rhombohedral elemental bismuth (11-20) [R-3m], 6.9 Å thick
functional: SevenNet-0 (machine-learned potential)
surface energy: 0.28 J/m²
observed: Bi (phase not stated): mean surface energy = 0.55 J/m² (523 K)

Li6VBr4Cl4 [I4/mmm]
functional: DFT-LDA
electron effective mass: 1.14 electron masses

InBP2 (11-20) [R3m], 3.7 Å thick
functional: rev-vdW-DF2
ionization energy: 5.57 eV

α-NaFeO2-type potassium bismuth disulfide (10-10), 7.2 Å thick
functional: PBE+D3
remark: doubtful: it includes the strain energy of another functional's geometry
surface energy: 0.76 J/m²

WSi2 (tungsten silicide), film, in (001) orientation,, around 12 angstroms thick, outermost silicon swapped out for germanium
functional: DFT (PBE)
density of states within about 0.2 eV of the Fermi level: 0.609 states/eV per atom

Bi2Se2Te, neutral selenium-on-tellurium antisite in a sheet, 35-atom host supercell
functional: hybrid DFT (HSE06)
electron affinity: 4.90 eV

TiGe2O6 (0 0 1) [C2], 5.8 Å thick
functional: DFT (PBEsol)
mean distance to the nearest neighbour: 1.744 Å
distance between the film's outermost nuclei: 2.933 Å
shortest distance between two atoms: 1.716 Å

Li2TiO3 [C2/c], (010) surface, 8.6 Å film
functional: revPBE
electron affinity: 4.03 eV